Calculations on Cu8O2SeS [F-43m, #216] with DFT (PBEsol) yield a linear birefringence (e-ray index minus o-ray index) of 0.000.